At the PET-MAD-S 1.6 (machine-learned potential) level, delafossite CuGaO2 (R-3m) (+3.38% shear strain between [1-100] and [0001]) shows a total energy per atom referenced to zero strain of 1.346 meV per atom and a tangential stress of 1.178 GPa.
According to DFT-r2SCAN, ordered YAs₀.₅Sb₀.₅ (P3m1, trigonal) (at 6 GPa) has a dilatation ΔV/V of -7.113 %.
According to rSCAN, a two-dimensional (2D) nanosheet of ordered In₀.₇₅Ga₀.₂₅Te (+1.5% uniaxial strain along a shortest lattice vector, other dimensions held) has a computed energy band gap of 1.5 eV.
According to AM05, PbCdSSe (R3̄m, rhombohedral) has an average electron effective mass of 0.19 m0.
At the DFT-r2SCAN level, Au3GaSbBi (P21/m) (on the lattice of Au3InSbBi) shows a DOS within ~0.4 eV of EF of 0.369 states/eV per atom.
At the DFT-PBEsol level, TiNbPt10 (C2/m) shows a DOS within ~0.4 eV of EF of 0.798 states/eV per atom.
At the DFT-HSE06 level, Zn₂SiAs₃ (Cm, monoclinic) shows a DOS within ~0.2 eV of EF of 0.123 states/eV per atom.
According to PET-OMat-S (machine-learned potential), CeMn₃B₂ (P6/mmm, hexagonal) has an E_form of -0.3 eV per atom.
According to DD-r2SCANH, NaTaF₆ (R3̄m, rhombohedral) has a computed direct band gap of 12.41 eV and a median optical transition energy of 18.24 eV.
At the DFT-r2SCAN level, CaCo₂Pb₂ (I4/mmm, tetragonal) shows an incompressibility of 74 GPa.
According to SCAN, CsBe₂I₅ (C2, monoclinic) has an average electron effective mass of 0.48 m0.
According to r2SCAN+rVV10, HgSnS2 (Amm2) has a V/N of 23 Å3/atom.
According to HSE06+D3(BJ), C₁₀H₆F₆N₂O₂ (P1̄, triclinic) (at 2 GPa) has a computed energy band gap of 4.0 eV.
According to SCAN, Pt8Al (I4/mmm) (remark: doubtful: it includes the strain energy of another functional's geometry) has an E_form of -0.4 eV per atom.
According to DFT-r2SCAN, Sr₄Zn₂N₂AsP (Pm, monoclinic) has a V/N of 22 Å3/atom.
According to DFT (LDA), Sc₃TiPd₄ (I4/mmm, tetragonal) (+2% biaxial strain in the (001) plane) has a DOS within ~0.2 eV of EF of 0.999 states/eV per atom.
At the DFT (LDA) level, AgCo₂AlTe₄ (I4̄2m, tetragonal) (remark: not the ground state; doubtful) shows a V/N of 25 Å3/atom.
At the r2SCAN+SOC level, Zr3Ta5N8 (Amm2) (on the lattice of Ta5Nb3N8) shows a DOS within ~0.4 eV of EF of 0.311 states/eV per atom.
At the DFT-r2SCAN level, SrAg2Pd (Cmcm) shows an E_form of -0.3 eV per atom.
According to PET-OMat-S (machine-learned potential), ZrOsCoGa (F4̄3m, cubic) (on the lattice of ZrFeCoGa) has a modulus of rigidity (Hill average) of 96.83 GPa, a Young's modulus (Voigt–Reuss–Hill average) of 260.1 GPa, a stiffness matrix element C11 of 375.3 GPa, a stiffness matrix element C12 of 225.9 GPa, a stiffness matrix element C44 of 115.2 GPa and a Hill-averaged Poisson ratio of 0.343.
According to PET-OMat-S (machine-learned potential), ordered PbS₀.₂₅Te₀.₇₅ (P4/mmm, tetragonal) (+1% uniaxial strain along [001]) has a V/N of 34 Å3/atom.
According to SOGGA11, C8H8BrNSe2 (P21) (at 2 GPa) (remark: doubtful) has a direction-averaged hole mass mh (harmonic mean) of 2.736 m0.
At the PET-OMAD-S (machine-learned potential) level, Hf₄Cu₃ (I4/mmm, tetragonal) shows a V/N of 17 Å3/atom.
At the DFT-PBEsol level, Pt2Ni3Pb4 (P3m1) shows a DOS within ~0.2 eV of EF of 0.529 states/eV per atom.